First-principles data

We ran scalar-relativistic r2SCAN on a free pair of neutral boron and indium atoms (lowest electronic state found, the interaction energy over the bare nuclei's repulsion) (remark: not checked against measurements) and found that its screening function χ at an internuclear separation of 1.5 Å is 0.00178, its screening function χ at an internuclear separation of 1.6 Å is 0.000857, its screening function χ at an internuclear separation of 1.8 Å is -0.000354 and its screening function χ at an internuclear separation of 2 Å is -0.000964.
When a free pair of neutral lutetium and thallium atoms (lowest electronic state found, the interaction energy over the bare nuclei's repulsion) is calculated with scalar-relativistic r2SCAN (remark: not checked against measurements; lacks spin-orbit coupling, which matters here), the screening function χ at an internuclear separation of 2 Å is 0.000115, the screening function χ at an internuclear separation of 2.2 Å is 3.33e-05, the screening function χ at an internuclear separation of 2.4 Å is -1.37e-05 and the screening function χ at an internuclear separation of 2.6 Å is -3.92e-05.
When a free pair of neutral fluorine and cesium atoms (lowest electronic state found, the interaction energy over the bare nuclei's repulsion) is calculated with scalar-relativistic r2SCAN (remark: not checked against measurements), the screening function χ at an internuclear separation of 1.8 Å is -0.000759 and the screening function χ at an internuclear separation of 2 Å is -0.00131.
When a free pair of neutral phosphorus and yttrium atoms (lowest electronic state found, the interaction energy over the bare nuclei's repulsion) is calculated with scalar-relativistic r2SCAN (remark: not checked against measurements), the screening function χ at an internuclear separation of 0.2 Å is 0.256, the screening function χ at an internuclear separation of 0.25 Å is 0.196, the screening function χ at an internuclear separation of 0.3 Å is 0.154, the screening function χ at an internuclear separation of 0.35 Å is 0.124, the screening function χ at an internuclear separation of 0.4 Å is 0.102 and the screening function χ at an internuclear separation of 0.45 Å is 0.0843.
We ran scalar-relativistic r2SCAN on a free pair of neutral lithium and nitrogen atoms (lowest electronic state found, the interaction energy over the bare nuclei's repulsion) (remark: not checked against measurements) and found that its screening function χ at an internuclear separation of 0.25 Å is 0.304, its screening function χ at an internuclear separation of 0.3 Å is 0.241, its screening function χ at an internuclear separation of 0.35 Å is 0.191, its screening function χ at an internuclear separation of 0.4 Å is 0.152, its screening function χ at an internuclear separation of 0.45 Å is 0.123 and its screening function χ at an internuclear separation of 0.5 Å is 0.101.
When an isolated pair of neutral Mn and Ru atoms (lowest electronic state found, the interaction energy over the bare nuclei's repulsion) is calculated with scalar-relativistic r2SCAN (remark: not checked against measurements), the screening function χ at an internuclear separation of 0.25 Å is 0.176, the screening function χ at an internuclear separation of 0.3 Å is 0.137, the screening function χ at an internuclear separation of 0.35 Å is 0.107, the screening function χ at an internuclear separation of 0.4 Å is 0.0853, the screening function χ at an internuclear separation of 0.45 Å is 0.0686 and the screening function χ at an internuclear separation of 0.5 Å is 0.0559.
When a free pair of neutral fluorine and arsenic atoms (lowest electronic state found, the interaction energy over the bare nuclei's repulsion) is calculated with scalar-relativistic r2SCAN (remark: not checked against measurements), the screening function χ at an internuclear separation of 0.15 Å is 0.348, the screening function χ at an internuclear separation of 0.2 Å is 0.267, the screening function χ at an internuclear separation of 0.25 Å is 0.214, the screening function χ at an internuclear separation of 0.3 Å is 0.170, the screening function χ at an internuclear separation of 0.35 Å is 0.134 and the screening function χ at an internuclear separation of 0.4 Å is 0.107.
When a pair of neutral P atoms in vacuum (lowest electronic state found, the interaction energy over the bare nuclei's repulsion) is calculated with scalar-relativistic r2SCAN (remark: not checked against measurements), the screening function χ at an internuclear separation of 0.4 Å is 0.137, the screening function χ at an internuclear separation of 0.45 Å is 0.113, the screening function χ at an internuclear separation of 0.5 Å is 0.0924, the screening function χ at an internuclear separation of 0.6 Å is 0.0636, the screening function χ at an internuclear separation of 0.7 Å is 0.0456 and the screening function χ at an internuclear separation of 0.8 Å is 0.0338.
We ran scalar-relativistic r2SCAN on an isolated pair of neutral P and Kr atoms (lowest electronic state found, the interaction energy over the bare nuclei's repulsion) (remark: not checked against measurements) and found that its screening function χ at an internuclear separation of 0.2 Å is 0.260, its screening function χ at an internuclear separation of 0.25 Å is 0.201, its screening function χ at an internuclear separation of 0.3 Å is 0.157, its screening function χ at an internuclear separation of 0.35 Å is 0.125, its screening function χ at an internuclear separation of 0.4 Å is 0.103 and its screening function χ at an internuclear separation of 0.45 Å is 0.0856.
When a free pair of neutral sulfur and osmium atoms (lowest electronic state found, the interaction energy over the bare nuclei's repulsion) is calculated with scalar-relativistic r2SCAN (remark: not checked against measurements), the screening function χ at an internuclear separation of 0.7 Å is 0.0218, the screening function χ at an internuclear separation of 0.8 Å is 0.0151 and the screening function χ at an internuclear separation of 0.9 Å is 0.0104.
When an isolated pair of neutral Mn and As atoms (lowest electronic state found, the interaction energy over the bare nuclei's repulsion) is calculated with scalar-relativistic r2SCAN (remark: not checked against measurements), the screening function χ at an internuclear separation of 1.2 Å is 0.00412, the screening function χ at an internuclear separation of 1.3 Å is 0.00282, the screening function χ at an internuclear separation of 1.4 Å is 0.00186, the screening function χ at an internuclear separation of 1.5 Å is 0.00116, the screening function χ at an internuclear separation of 1.6 Å is 0.000665 and the screening function χ at an internuclear separation of 1.8 Å is 5.98e-05.
We ran scalar-relativistic r2SCAN on an isolated pair of neutral Sr and Pd atoms (lowest electronic state found, the interaction energy over the bare nuclei's repulsion) (remark: not checked against measurements) and found that its screening function χ at an internuclear separation of 0.3 Å is 0.125, its screening function χ at an internuclear separation of 0.35 Å is 0.0987, its screening function χ at an internuclear separation of 0.4 Å is 0.0801, its screening function χ at an internuclear separation of 0.45 Å is 0.0633, its screening function χ at an internuclear separation of 0.5 Å is 0.0507 and its screening function χ at an internuclear separation of 0.6 Å is 0.0343.
We ran scalar-relativistic r2SCAN on a free pair of neutral sulfur and niobium atoms (lowest electronic state found, the interaction energy over the bare nuclei's repulsion) (remark: not checked against measurements) and found that its screening function χ at an internuclear separation of 0.2 Å is 0.250, its screening function χ at an internuclear separation of 0.25 Å is 0.191, its screening function χ at an internuclear separation of 0.3 Å is 0.150, its screening function χ at an internuclear separation of 0.35 Å is 0.122, its screening function χ at an internuclear separation of 0.4 Å is 0.100 and its screening function χ at an internuclear separation of 0.45 Å is 0.0803.
When an isolated pair of neutral B and Ni atoms (lowest electronic state found, the interaction energy over the bare nuclei's repulsion) is calculated with scalar-relativistic r2SCAN (remark: not checked against measurements), the screening function χ at an internuclear separation of 0.1 Å is 0.493, the screening function χ at an internuclear separation of 0.125 Å is 0.429, the screening function χ at an internuclear separation of 0.15 Å is 0.375, the screening function χ at an internuclear separation of 0.2 Å is 0.285, the screening function χ at an internuclear separation of 0.25 Å is 0.219 and the screening function χ at an internuclear separation of 0.3 Å is 0.171.
We ran scalar-relativistic r2SCAN on a free pair of neutral neon and vanadium atoms (lowest electronic state found, the interaction energy over the bare nuclei's repulsion) (remark: not checked against measurements; r2SCAN's free V atom has a configuration that isn't the lowest in CCSD(T)) and found that its screening function χ at an internuclear separation of 1.3 Å is 0.00488, its screening function χ at an internuclear separation of 1.4 Å is 0.00327, its screening function χ at an internuclear separation of 1.5 Å is 0.00216, its screening function χ at an internuclear separation of 1.6 Å is 0.00141, its screening function χ at an internuclear separation of 1.8 Å is 0.000598 and its screening function χ at an internuclear separation of 2 Å is 0.000260.
We ran scalar-relativistic r2SCAN on a free pair of neutral sodium and palladium atoms (lowest electronic state found, the interaction energy over the bare nuclei's repulsion) (remark: not checked against measurements) and found that its screening function χ at an internuclear separation of 1.8 Å is 0.000346, its screening function χ at an internuclear separation of 2 Å is -5.23e-05 and its screening function χ at an internuclear separation of 2.2 Å is -0.000286.
We ran scalar-relativistic r2SCAN on an isolated pair of neutral Ne and Cl atoms (lowest electronic state found, the interaction energy over the bare nuclei's repulsion) (remark: not checked against measurements) and found that its screening function χ at an internuclear separation of 0.9 Å is 0.0209, its screening function χ at an internuclear separation of 1 Å is 0.0150, its screening function χ at an internuclear separation of 1.1 Å is 0.0112, its screening function χ at an internuclear separation of 1.2 Å is 0.00857, its screening function χ at an internuclear separation of 1.3 Å is 0.00664 and its screening function χ at an internuclear separation of 1.4 Å is 0.00508.
When an isolated pair of neutral Be and Cu atoms (lowest electronic state found, the interaction energy over the bare nuclei's repulsion) is calculated with scalar-relativistic r2SCAN (remark: not checked against measurements), the screening function χ at an internuclear separation of 0.1 Å is 0.495, the screening function χ at an internuclear separation of 0.125 Å is 0.431, the screening function χ at an internuclear separation of 0.15 Å is 0.377, the screening function χ at an internuclear separation of 0.2 Å is 0.288, the screening function χ at an internuclear separation of 0.25 Å is 0.220 and the screening function χ at an internuclear separation of 0.3 Å is 0.172.
When a free pair of neutral yttrium and lanthanum atoms (lowest electronic state found, the interaction energy over the bare nuclei's repulsion) is calculated with scalar-relativistic r2SCAN (remark: not checked against measurements), the screening function χ at an internuclear separation of 0.8 Å is 0.0155, the screening function χ at an internuclear separation of 0.9 Å is 0.0112 and the screening function χ at an internuclear separation of 1 Å is 0.00828.
We ran scalar-relativistic r2SCAN on a free pair of neutral zirconium and tantalum atoms (lowest electronic state found, the interaction energy over the bare nuclei's repulsion) (remark: not checked against measurements; r2SCAN's free Zr atom has a configuration that isn't the lowest in CCSD(T); lacks spin-orbit coupling, which matters here) and found that its screening function χ at an internuclear separation of 1.8 Å is -5.98e-06 and its screening function χ at an internuclear separation of 2 Å is -0.000129.
When a free pair of neutral ruthenium and platinum atoms (lowest electronic state found, the interaction energy over the bare nuclei's repulsion) is calculated with scalar-relativistic r2SCAN (remark: not checked against measurements), the screening function χ at an internuclear separation of 0.9 Å is 0.00753 and the screening function χ at an internuclear separation of 1 Å is 0.00503.
When a free pair of neutral copper and yttrium atoms (lowest electronic state found, the interaction energy over the bare nuclei's repulsion) is calculated with scalar-relativistic r2SCAN (remark: not checked against measurements), the screening function χ at an internuclear separation of 1.2 Å is 0.00326, the screening function χ at an internuclear separation of 1.3 Å is 0.00219, the screening function χ at an internuclear separation of 1.4 Å is 0.00146, the screening function χ at an internuclear separation of 1.5 Å is 0.000950, the screening function χ at an internuclear separation of 1.6 Å is 0.000602 and the screening function χ at an internuclear separation of 1.8 Å is 0.000181.
We ran scalar-relativistic r2SCAN on a free pair of neutral oxygen and selenium atoms (lowest electronic state found, the interaction energy over the bare nuclei's repulsion) (remark: not checked against measurements) and found that its screening function χ at an internuclear separation of 1 Å is 0.00871, its screening function χ at an internuclear separation of 1.1 Å is 0.00457, its screening function χ at an internuclear separation of 1.2 Å is 0.00184, its screening function χ at an internuclear separation of 1.3 Å is 8.07e-05, its screening function χ at an internuclear separation of 1.4 Å is -0.00101 and its screening function χ at an internuclear separation of 1.5 Å is -0.00164.
When a free pair of neutral neon and magnesium atoms (lowest electronic state found, the interaction energy over the bare nuclei's repulsion) is calculated with scalar-relativistic r2SCAN (remark: not checked against measurements), the screening function χ at an internuclear separation of 2.4 Å is 0.000443, the screening function χ at an internuclear separation of 2.6 Å is 0.000311, the screening function χ at an internuclear separation of 2.8 Å is 0.000208, the screening function χ at an internuclear separation of 3 Å is 0.000132 and the screening function χ at an internuclear separation of 3.25 Å is 6.84e-05.
When a free pair of neutral copper and ruthenium atoms (lowest electronic state found, the interaction energy over the bare nuclei's repulsion) is calculated with scalar-relativistic r2SCAN (remark: not checked against measurements), the screening function χ at an internuclear separation of 1.3 Å is 0.00201, the screening function χ at an internuclear separation of 1.4 Å is 0.00132, the screening function χ at an internuclear separation of 1.5 Å is 0.000847, the screening function χ at an internuclear separation of 1.6 Å is 0.000489, the screening function χ at an internuclear separation of 1.8 Å is 5.71e-05 and the screening function χ at an internuclear separation of 2 Å is -0.000148.
When a free pair of neutral yttrium and thallium atoms (lowest electronic state found, the interaction energy over the bare nuclei's repulsion) is calculated with scalar-relativistic r2SCAN (remark: not checked against measurements; lacks spin-orbit coupling, which matters here), the screening function χ at an internuclear separation of 1.8 Å is 0.000487, the screening function χ at an internuclear separation of 2 Å is 0.000236, the screening function χ at an internuclear separation of 2.2 Å is 9.1e-05, the screening function χ at an internuclear separation of 2.4 Å is -2.72e-06 and the screening function χ at an internuclear separation of 2.6 Å is -5.58e-05.
We ran scalar-relativistic r2SCAN on a free pair of neutral germanium and thallium atoms (lowest electronic state found, the interaction energy over the bare nuclei's repulsion) (remark: not checked against measurements) and found that its screening function χ at an internuclear separation of 0.8 Å is 0.0121, its screening function χ at an internuclear separation of 0.9 Å is 0.00840 and its screening function χ at an internuclear separation of 1 Å is 0.00582.
We ran scalar-relativistic r2SCAN on a free pair of neutral hydrogen and rhenium atoms (lowest electronic state found, the interaction energy over the bare nuclei's repulsion) (remark: not checked against measurements; lacks spin-orbit coupling, which matters here) and found that its screening function χ at an internuclear separation of 1 Å is 0.00676, its screening function χ at an internuclear separation of 1.1 Å is 0.00327, its screening function χ at an internuclear separation of 1.2 Å is 0.000725, its screening function χ at an internuclear separation of 1.3 Å is -0.00109 and its screening function χ at an internuclear separation of 1.4 Å is -0.00232.
We ran scalar-relativistic r2SCAN on a free pair of neutral sodium and iridium atoms (lowest electronic state found, the interaction energy over the bare nuclei's repulsion) (remark: not checked against measurements; lacks spin-orbit coupling, which matters here) and found that its screening function χ at an internuclear separation of 1.5 Å is 0.00122, its screening function χ at an internuclear separation of 1.6 Å is 0.000818, its screening function χ at an internuclear separation of 1.8 Å is 0.000266, its screening function χ at an internuclear separation of 2 Å is -5.62e-05 and its screening function χ at an internuclear separation of 2.2 Å is -0.000259.
When an isolated pair of neutral Pd and Pb atoms (lowest electronic state found, the interaction energy over the bare nuclei's repulsion) is calculated with scalar-relativistic r2SCAN (remark: not checked against measurements; lacks spin-orbit coupling, which matters here), the screening function χ at an internuclear separation of 1.2 Å is 0.00295, the screening function χ at an internuclear separation of 1.3 Å is 0.00207, the screening function χ at an internuclear separation of 1.4 Å is 0.00144, the screening function χ at an internuclear separation of 1.5 Å is 0.000972, the screening function χ at an internuclear separation of 1.6 Å is 0.000638 and the screening function χ at an internuclear separation of 1.8 Å is 0.000219.
When a free pair of neutral argon and nickel atoms (lowest electronic state found, the interaction energy over the bare nuclei's repulsion) is calculated with scalar-relativistic r2SCAN (remark: not checked against measurements), the screening function χ at an internuclear separation of 0.2 Å is 0.262, the screening function χ at an internuclear separation of 0.25 Å is 0.204, the screening function χ at an internuclear separation of 0.3 Å is 0.158, the screening function χ at an internuclear separation of 0.35 Å is 0.124, the screening function χ at an internuclear separation of 0.4 Å is 0.0986 and the screening function χ at an internuclear separation of 0.45 Å is 0.0804.
We ran scalar-relativistic r2SCAN on a free pair of neutral nitrogen and nickel atoms (lowest electronic state found, the interaction energy over the bare nuclei's repulsion) (remark: not checked against measurements) and found that its screening function χ at an internuclear separation of 0.125 Å is 0.421, its screening function χ at an internuclear separation of 0.15 Å is 0.365, its screening function χ at an internuclear separation of 0.2 Å is 0.276, its screening function χ at an internuclear separation of 0.25 Å is 0.213, its screening function χ at an internuclear separation of 0.3 Å is 0.169 and its screening function χ at an internuclear separation of 0.35 Å is 0.137.